Calculations on the (111) surface of Rb2PdF6 [Fm-3m] (4.9 Å film) with BEEF-vdW (remark: doubtful: it includes the strain energy of another functional's geometry) yield a surface energy of 0.17 J m-2.
With LDA, we obtain for the (100) surface of LiZnPO4 [I-4] (11.8 Å thick) (remark: doubtful: it includes the strain energy of another functional's geometry) a surface energy of 0.75 J m-2.
Calculations on the (11-20) surface of lithium barium indium chloride (LiBaInCl6) [P312] (13.1 Å thick) with BEEF-vdW (remark: doubtful: it includes the strain energy of another functional's geometry) yield a surface energy of 0.25 J m-2.
Calculations on the (100) surface of yttrium nickel germanide (YNiGe2) [Cmcm] (6.1 Å thick) with PBEsol yield a surface energy of 1.48 J m-2.
With PBEsol, we obtain for the (11-20) surface of Ti4BiN2S [P-6m2] (6.4 Å thick) a surface energy of 1.60 J m-2.
Calculations on the (10-10) surface of magnesium palladium aluminum germanide (Mg3PdAl3Ge2) [P-62m] (17.5 Å thick) with MS-PBEl (remark: doubtful: it includes the strain energy of another functional's geometry) yield a surface energy of 0.92 J m-2.
With PET-OMat-S (machine-learned potential), we obtain for the (101) surface of Fe-Rh-Cu compound Fe4Rh5Cu [P4/mmm] (11.7 Å thick) a surface energy of 2.25 J m-2.
Calculations on the (100) surface of Na3GaI4 [I4/mmm] (6.4 Å film) with HSE06 yield a surface energy of 0.08 J m-2.
With r2SCAN, we obtain for the (100) surface of AcZnAsO [P4/nmm] (6.2 Å thick) a surface energy of 0.95 J m-2.
Calculations on the (101) surface of barium lutetium oxide (Ba3Lu2O6) [I4/mmm] (12.6 Å thick) with r2SCAN yield a surface energy of 0.75 J m-2.
With PET-OMAD-S (machine-learned potential), we obtain for the (10-10) surface of Cd3SSeTe [P63mc] (11.3 Å thick) a surface energy of 0.23 J m-2.
With PBEsol, we obtain for the (001) surface of RuCoAl [Cmcm] (10.6 Å film) a surface energy of 2.08 J m-2.